Relaxed structures from a DFT study of C on Ga's site at the Ga core of the Lomer edge dislocation in GaAs (F-43m)

They can include metastable forms and reference structures, such as a clean host or a free molecule. Learned potentials proposed many of the starting structures, and made any amorphous part.

The defect in the dipole's cell (As280CGa279, charge -1), relaxed in r2SCAN:
560
Lattice="19.9079 -20.1493 -2.0116 19.9108 20.1493 1.9971 0 0 16.0337" pbc="T T T"
As 14.463 -5.161 -0.051
Ga 11.806 -1.17 -0.082
Ga 19.95 -17.997 -0.008
As 22.045 -16.558 -0.009
As 18.087 -16.489 -0.005
Ga 24.439 -12.288 -0.012
Ga 20.451 -12.237 -0.005
Ga 16.548 -12.143 -0.005
Ga 12.632 -11.984 -0.002
As 26.511 -10.891 -0.011
As 22.464 -10.806 -0.008
As 10.614 -10.677 0.001
As 14.638 -10.679 -0.002
As 18.532 -10.748 -0.003
Ga 12.61 -6.675 -0.01
Ga 8.649 -6.647 -0.019
Ga 16.47 -6.521 -0.03
Ga 20.378 -6.475 -0.006
Ga 24.393 -6.463 -0.009
Ga 28.489 -6.389 -0.01
Ga 32.568 -6.391 -0.011
As 10.646 -5.334 -0.018
As 6.749 -5.193 -0.021
As 18.358 -5.036 -0.002
As 22.323 -5.023 -0.009
As 26.369 -4.976 -0.007
As 34.686 -4.976 -0.015
As 30.528 -4.873 -0.011
Ga 9.381 -1.224 -0.008
Ga 5.555 -0.81 0
Ga 15.686 -0.823 0.001
Ga 1.544 -0.732 0.001
Ga 19.694 -0.736 -0.006
Ga 23.734 -0.693 -0.005
Ga 37.322 -0.692 -0.015
Ga 27.792 -0.624 -0.01
Ga 33.258 -0.623 -0.011
As 12.438 -2.484 1.94
As 19.554 -19.397 1.995
Ga 18.305 -15.08 2
Ga 22.258 -15.134 1.997
As 20.336 -13.652 2.002
As 24.347 -13.738 1.994
As 16.477 -13.515 2
Ga 22.467 -9.361 1.997
Ga 26.507 -9.4 1.993
Ga 10.616 -9.324 1.998
Ga 14.629 -9.327 1.998
Ga 18.519 -9.337 1.991
As 8.618 -7.989 1.992
As 12.626 -8.007 1.999
As 16.559 -7.898 1.983
As 20.474 -7.897 1.998
As 24.472 -7.925 1.995
As 28.509 -7.888 1.994
Ga 10.627 -4.012 1.996
Ga 6.845 -3.849 1.998
Ga 14.377 -3.846 1.99
Ga 18.171 -3.619 2
Ga 22.141 -3.591 1.996
Ga 26.236 -3.515 1.997
Ga 34.818 -3.515 1.99
Ga 30.528 -3.369 1.993
As 8.798 -2.503 1.996
As 5.119 -2.206 2.001
As 16.114 -2.214 2.002
As 20.053 -2.141 1.997
As 24.065 -2.115 1.998
As 36.99 -2.114 1.988
As 28.222 -2.01 1.993
As 32.831 -2.011 1.993
Ga 8.183 1.916 2.004
Ga 13.031 1.918 2.011
Ga 4.055 2.107 2.005
Ga 17.174 2.101 1.998
Ga 21.191 2.151 2
Ga 25.106 2.217 1.996
Ga 35.945 2.217 1.993
Ga 28.789 2.673 1.998
Ga 32.26 2.672 1.991
As 10.612 3.108 2.004
As 6.243 3.471 2.003
As 14.98 3.459 1.999
As 19.092 3.584 2
As 23.053 3.661 1.997
As 26.765 3.932 1.998
As 34.283 3.931 1.993
As 30.525 4.272 1.995
Ga 8.603 7.721 2.002
Ga 12.632 7.717 2
Ga 16.692 7.839 1.989
Ga 20.686 7.907 1.995
Ga 24.592 8.009 1.999
Ga 28.508 8.165 1.997
As 10.618 9.238 2
As 14.63 9.252 2
As 18.668 9.328 1.991
As 22.605 9.398 1.997
As 26.503 9.472 2
Ga 24.658 13.605 1.986
Ga 16.754 13.685 1.998
Ga 20.769 13.675 1.997
As 18.823 15.127 1.998
As 22.791 15.117 1.994
Ga 19.95 -17.997 4
As 22.045 -16.56 3.999
As 18.087 -16.491 4.003
Ga 24.437 -12.287 4.001
Ga 20.441 -12.224 4.003
Ga 16.546 -12.136 4.003
Ga 12.63 -11.974 4.005
As 26.51 -10.891 3.998
As 22.462 -10.805 4.003
As 10.615 -10.662 4.006
As 14.637 -10.67 4.004
As 18.52 -10.728 4.002
Ga 8.639 -6.657 4.006
Ga 12.601 -6.666 4.004
Ga 16.491 -6.546 4.003
Ga 20.378 -6.47 4.001
Ga 24.395 -6.463 3.999
Ga 28.488 -6.389 3.998
Ga 32.567 -6.391 3.997
As 10.625 -5.341 4.005
As 6.731 -5.21 4.006
As 14.493 -5.202 4.004
As 18.359 -5.034 4.003
As 22.326 -5.023 4
As 26.37 -4.976 4.001
As 34.684 -4.976 3.994
As 30.528 -4.873 3.998
Ga 9.399 -1.228 4.005
Ga 11.833 -1.227 4.005
Ga 5.548 -0.815 4.007
Ga 15.685 -0.817 4.003
Ga 1.538 -0.735 4.009
Ga 19.698 -0.736 4.001
Ga 23.737 -0.695 4.003
Ga 37.318 -0.693 3.993
Ga 27.795 -0.626 3.998
Ga 33.255 -0.625 3.997
As 7.75 0.533 4.006
As 13.483 0.529 4.004
As 3.678 0.703 4.008
As 17.555 0.7 4.002
As 21.589 0.751 4.004
As 25.61 0.84 3.999
As 35.443 0.84 3.997
As 29.279 1.335 4.001
As 31.769 1.334 3.995
Ga 10.615 4.64 4.005
Ga 6.406 4.916 4.007
Ga 14.821 4.91 4.004
Ga 18.881 5.006 4.005
Ga 22.835 5.07 4.003
Ga 26.677 5.303 4.003
Ga 34.373 5.302 3.997
Ga 30.525 5.571 4
As 8.583 6.214 4.006
As 12.647 6.212 4.005
As 16.79 6.4 4.005
As 20.8 6.491 4.003
As 24.664 6.637 4.006
As 28.516 6.836 4.002
As 32.535 6.836 4.001
Ga 10.619 10.746 4.005
Ga 14.638 10.743 4.006
Ga 18.668 10.775 4.001
Ga 22.613 10.799 3.998
Ga 26.524 10.833 3.995
As 16.67 12.221 4.003
As 20.662 12.245 4.001
As 24.571 12.233 3.993
As 12.638 12.258 4.005
Ga 22.977 16.53 4
Ga 19.007 16.559 4.003
As 21.093 18.01 4.001
As 19.559 -19.397 6.005
Ga 18.307 -15.081 6.006
Ga 22.262 -15.137 6.003
As 20.339 -13.654 6.004
As 24.353 -13.743 6.006
As 16.478 -13.516 6.005
Ga 22.465 -9.358 6.005
Ga 26.507 -9.399 6.001
Ga 10.616 -9.323 6.013
Ga 14.629 -9.326 6.009
Ga 18.518 -9.336 6.013
As 8.619 -7.988 6.02
As 12.626 -8.006 6.01
As 16.559 -7.898 6.023
As 20.473 -7.895 6.005
As 24.472 -7.924 6.004
As 28.508 -7.886 6.002
Ga 10.627 -4.012 6.014
Ga 6.845 -3.849 6.014
Ga 14.377 -3.846 6.018
Ga 18.171 -3.619 6.005
Ga 22.141 -3.591 6.005
Ga 26.236 -3.516 6.006
Ga 34.819 -3.515 5.999
Ga 30.528 -3.369 6.003
As 8.798 -2.503 6.013
As 5.119 -2.206 6.012
As 16.114 -2.214 6.004
As 20.053 -2.141 6.006
As 24.065 -2.115 6.008
As 36.99 -2.114 5.997
As 28.222 -2.01 6.003
As 32.831 -2.011 6.002
Ga 8.183 1.916 6.008
Ga 13.031 1.918 5.997
Ga 4.056 2.106 6.012
Ga 17.173 2.1 6.006
Ga 21.191 2.15 6.008
Ga 25.105 2.216 6.004
Ga 35.945 2.215 6.001
Ga 28.789 2.672 6.006
Ga 32.26 2.671 5.999
As 10.612 3.109 6.006
As 6.244 3.471 6.01
As 14.98 3.459 6.008
As 19.092 3.583 6.011
As 23.052 3.659 6.005
As 26.765 3.93 6.005
As 34.283 3.929 6
As 30.525 4.27 6.002
Ga 8.602 7.721 6.009
Ga 12.632 7.718 6.01
Ga 16.694 7.84 6.021
Ga 20.692 7.912 6.008
Ga 24.6 8.021 6.007
Ga 28.512 8.175 6.004
As 10.618 9.238 6.01
As 14.631 9.252 6.013
As 18.67 9.33 6.012
As 22.61 9.407 6.007
As 26.512 9.49 6.004
Ga 24.645 13.596 6.004
Ga 16.751 13.684 6.008
Ga 20.764 13.674 6.005
As 18.818 15.125 6.007
As 22.782 15.115 6.004
As 12.438 -2.484 6.069
Ga 19.959 -17.996 8.008
As 22.055 -16.562 8.009
As 18.093 -16.491 8.011
Ga 24.438 -12.285 8.006
Ga 20.45 -12.235 8.008
Ga 16.548 -12.142 8.009
Ga 12.631 -11.984 8.011
As 26.512 -10.89 8.005
As 22.463 -10.804 8.009
As 10.614 -10.677 8.009
As 14.638 -10.679 8.009
As 18.531 -10.747 8.006
Ga 12.61 -6.674 8.019
Ga 8.649 -6.647 8.031
Ga 16.47 -6.521 8.037
Ga 20.377 -6.474 8.009
Ga 24.393 -6.463 8.009
Ga 28.488 -6.388 8.007
Ga 32.567 -6.39 8.006
As 10.646 -5.334 8.028
As 6.749 -5.192 8.033
As 18.357 -5.035 8.008
As 22.323 -5.023 8.009
As 26.369 -4.975 8.011
As 34.686 -4.975 8.004
As 30.528 -4.872 8.007
Ga 9.38 -1.224 8.018
Ga 5.555 -0.81 8.014
Ga 15.686 -0.823 8.005
Ga 1.544 -0.733 8.017
Ga 19.694 -0.737 8.01
Ga 23.734 -0.694 8.012
Ga 37.322 -0.692 8.002
Ga 27.792 -0.625 8.007
Ga 33.258 -0.624 8.007
As 7.748 0.547 8.021
As 13.491 0.54 8.006
As 3.683 0.705 8.019
As 17.549 0.7 8.012
As 21.584 0.751 8.013
As 25.607 0.841 8.009
As 35.446 0.84 8.006
As 29.279 1.335 8.01
As 31.769 1.334 8.004
Ga 10.616 4.647 8.001
Ga 6.412 4.907 8.019
Ga 14.79 4.86 8.04
Ga 18.871 5.002 8.018
Ga 22.83 5.069 8.008
Ga 26.674 5.303 8.008
Ga 34.374 5.301 8.003
Ga 30.525 5.571 8.005
As 8.583 6.214 8.014
As 12.645 6.209 8.016
As 16.765 6.372 8.031
As 20.793 6.487 8.011
As 24.66 6.636 8.007
As 28.514 6.835 8.004
As 32.535 6.836 8.003
Ga 10.618 10.749 8.013
Ga 14.636 10.746 8.016
Ga 18.674 10.785 8.012
Ga 22.615 10.801 8.014
Ga 26.525 10.834 8.013
As 16.67 12.222 8.013
As 24.573 12.234 8.015
As 12.637 12.261 8.014
As 20.667 12.251 8.012
Ga 22.977 16.53 8.009
Ga 19.007 16.559 8.012
As 21.094 18.009 8.011
As 14.462 -5.161 8.059
Ga 11.806 -1.17 8.091
As 19.589 -19.399 10.012
Ga 18.308 -15.081 10.015
Ga 22.262 -15.136 10.011
As 20.34 -13.655 10.014
As 24.35 -13.738 10.011
As 16.478 -13.518 10.014
Ga 18.536 -9.356 10.01
Ga 22.469 -9.36 10.014
Ga 26.509 -9.4 10.01
Ga 30.526 -9.4 10.01
Ga 10.614 -9.343 10.015
Ga 14.632 -9.342 10.016
As 8.608 -8.023 10.011
As 12.625 -8.029 10.013
As 16.576 -7.931 10.011
As 20.477 -7.898 10.013
As 24.475 -7.925 10.012
As 28.508 -7.886 10.011
Ga 18.173 -3.633 10.011
Ga 22.136 -3.592 10.014
Ga 26.234 -3.514 10.015
Ga 34.824 -3.513 10.008
Ga 30.528 -3.367 10.011
As 5.148 -2.196 10.027
As 16.117 -2.217 10.011
As 20.044 -2.141 10.015
As 24.059 -2.114 10.017
As 37 -2.112 10.007
As 28.218 -2.009 10.012
As 32.836 -2.01 10.011
Ga 12.932 1.818 10.038
Ga 8.221 1.922 10.026
Ga 4.073 2.108 10.022
Ga 17.145 2.092 10.02
Ga 21.177 2.15 10.016
Ga 25.098 2.218 10.012
Ga 35.95 2.218 10.009
Ga 28.787 2.672 10.014
Ga 32.259 2.671 10.007
As 10.6 3.118 10.008
As 6.261 3.46 10.028
As 19.072 3.575 10.021
As 23.043 3.659 10.013
As 26.762 3.93 10.013
As 34.285 3.929 10.007
As 30.524 4.271 10.009
Ga 8.604 7.722 10.017
Ga 12.627 7.719 10.019
Ga 16.696 7.849 10.019
Ga 20.687 7.909 10.014
Ga 24.592 8.009 10.012
Ga 28.508 8.166 10.01
As 10.616 9.241 10.018
As 14.629 9.253 10.019
As 18.671 9.334 10.015
As 22.605 9.4 10.014
As 26.503 9.473 10.007
Ga 24.659 13.606 10.022
Ga 16.754 13.687 10.017
Ga 20.77 13.678 10.017
As 18.824 15.128 10.017
As 22.792 15.119 10.016
Ga 10.629 -4.032 10.05
Ga 6.872 -3.836 10.05
Ga 14.358 -3.81 10.103
As 8.847 -2.477 10.052
As 14.916 3.384 10.063
As 12.379 -2.394 10.273
Ga 19.959 -17.996 12.016
As 22.056 -16.563 12.012
As 18.093 -16.491 12.019
Ga 24.438 -12.285 12.015
Ga 20.451 -12.236 12.019
Ga 16.551 -12.144 12.019
Ga 12.631 -11.986 12.021
As 26.512 -10.891 12.014
As 22.464 -10.805 12.018
As 10.614 -10.679 12.022
As 14.639 -10.684 12.02
As 18.532 -10.746 12.019
Ga 8.621 -6.702 12.023
Ga 12.599 -6.703 12.021
Ga 16.522 -6.577 12.02
Ga 20.384 -6.476 12.018
Ga 24.397 -6.464 12.017
Ga 28.49 -6.388 12.016
Ga 32.567 -6.389 12.014
As 10.61 -5.398 12.022
As 14.508 -5.258 12.021
As 6.736 -5.228 12.023
As 18.364 -5.038 12.02
As 22.327 -5.024 12.017
As 26.37 -4.975 12.019
As 34.686 -4.975 12.011
As 30.529 -4.872 12.015
C 11.914 -1.396 12.021
Ga 9.737 -1.288 12.022
Ga 15.617 -0.873 12.02
Ga 5.668 -0.814 12.024
Ga 1.586 -0.732 12.026
Ga 19.657 -0.742 12.018
Ga 23.719 -0.694 12.02
Ga 37.338 -0.691 12.01
Ga 27.785 -0.624 12.015
Ga 33.265 -0.622 12.014
As 13.192 0.215 12.021
As 7.987 0.488 12.023
As 3.764 0.695 12.025
As 17.474 0.683 12.018
As 21.554 0.747 12.02
As 25.594 0.841 12.016
As 35.459 0.84 12.013
As 29.277 1.335 12.018
As 31.77 1.333 12.012
Ga 10.612 4.642 12.022
Ga 6.408 4.915 12.023
Ga 14.806 4.891 12.02
Ga 18.871 5.004 12.021
Ga 22.829 5.069 12.017
Ga 26.673 5.301 12.017
Ga 34.374 5.3 12.012
Ga 30.524 5.569 12.014
As 8.583 6.215 12.022
As 12.643 6.21 12.021
As 16.776 6.389 12.022
As 20.793 6.487 12.018
As 24.659 6.634 12.017
As 28.514 6.833 12.014
As 32.535 6.833 12.013
Ga 14.635 10.746 12.023
Ga 18.671 10.784 12.019
Ga 22.607 10.793 12.018
Ga 26.511 10.813 12.013
As 16.669 12.223 12.02
As 20.664 12.249 12.019
As 24.566 12.221 12.016
As 12.637 12.261 12.022
Ga 22.995 16.533 12.021
Ga 19.018 16.561 12.021
As 21.112 18.013 12.021
As 12.379 -2.394 13.77
Ga 14.358 -3.809 13.94
As 19.558 -19.396 14.02
Ga 18.309 -15.082 14.024
Ga 22.263 -15.139 14.018
As 20.341 -13.657 14.023
As 24.353 -13.743 14.016
As 16.479 -13.518 14.024
Ga 18.536 -9.357 14.027
Ga 22.469 -9.36 14.023
Ga 26.509 -9.4 14.018
Ga 10.614 -9.343 14.028
Ga 14.632 -9.342 14.025
As 8.608 -8.023 14.034
As 12.625 -8.029 14.03
As 16.577 -7.931 14.029
As 20.477 -7.898 14.024
As 24.475 -7.925 14.021
As 28.509 -7.886 14.019
Ga 10.629 -4.033 13.993
Ga 6.872 -3.836 13.996
Ga 18.173 -3.633 14.028
Ga 22.136 -3.591 14.02
Ga 26.234 -3.514 14.022
Ga 34.824 -3.513 14.015
Ga 30.529 -3.366 14.019
As 8.847 -2.477 13.992
As 5.147 -2.196 14.021
As 16.117 -2.217 14.03
As 20.044 -2.14 14.021
As 24.059 -2.114 14.024
As 37 -2.112 14.013
As 28.218 -2.008 14.019
As 32.836 -2.009 14.018
Ga 12.933 1.819 14.003
Ga 8.221 1.923 14.019
Ga 4.073 2.108 14.028
Ga 17.145 2.092 14.017
Ga 21.177 2.15 14.024
Ga 25.098 2.218 14.021
Ga 35.95 2.217 14.017
Ga 28.787 2.672 14.022
Ga 32.259 2.671 14.015
As 10.6 3.118 14.036
As 14.916 3.384 13.978
As 6.261 3.46 14.019
As 19.071 3.574 14.021
As 23.042 3.658 14.02
As 26.762 3.93 14.021
As 34.285 3.929 14.016
As 30.524 4.271 14.019
Ga 8.604 7.722 14.027
Ga 12.627 7.719 14.025
Ga 16.695 7.848 14.024
Ga 20.687 7.909 14.022
Ga 24.592 8.009 14.022
Ga 28.507 8.164 14.02
As 10.616 9.241 14.026
As 14.628 9.253 14.026
As 18.67 9.334 14.022
As 22.605 9.399 14.022
As 26.503 9.472 14.021
Ga 24.639 13.588 14.021
Ga 16.752 13.686 14.025
Ga 20.766 13.676 14.023
As 18.822 15.127 14.024
As 22.788 15.117 14.022
As 7.748 0.547 16.025
As 13.491 0.54 16.036
As 3.682 0.706 16.032
As 17.55 0.701 16.025
As 21.584 0.752 16.028
As 25.607 0.842 16.024
As 35.446 0.841 16.022
As 29.278 1.336 16.027
As 31.769 1.335 16.02
Ga 10.616 4.647 16.043
Ga 6.413 4.907 16.028
Ga 14.79 4.86 16.001
Ga 18.87 5.001 16.024
Ga 22.829 5.067 16.025
Ga 26.673 5.301 16.026
Ga 34.374 5.3 16.021
Ga 30.524 5.569 16.024
As 8.583 6.214 16.031
As 12.645 6.209 16.027
As 16.764 6.371 16.013
As 20.792 6.485 16.024
As 24.659 6.633 16.027
As 28.514 6.833 16.025
As 32.535 6.833 16.024
Ga 10.619 10.749 16.031
Ga 14.636 10.745 16.03
Ga 18.672 10.783 16.026
Ga 22.607 10.793 16.027
Ga 26.511 10.813 16.029
As 16.669 12.222 16.028
As 20.664 12.249 16.027
As 24.566 12.221 16.026
As 12.637 12.261 16.03
Ga 22.995 16.532 16.024
Ga 19.018 16.561 16.027
As 21.112 18.013 16.025
